SnGe2O6 (space group P321)
functional: TASK
calculated difference between the minimum direct gap and the fundamental gap with the TASK functional: 0.00 eV

AgHgZnInSeS3 (space group Pc, no. 7)
functional: TASK
calculated difference between the minimum direct gap and the fundamental gap with the TASK functional: 0.00 eV

titanium tin oxide (Ti4Sn5O18) (space group P321, no. 150)
functional: TASK
calculated difference between the minimum direct gap and the fundamental gap with the TASK functional: 0.05 eV

Cd4SeS3 (space group P-43m, no. 215)
functional: TASK
calculated difference between the minimum direct gap and the fundamental gap with the TASK functional: 0.00 eV